Crystal & Space group & Theory & ΔE$_{f}$ [eV/atom] \\
\hline
Na2AgCuF6 & P21/c & r2SCAN & -2.17 \\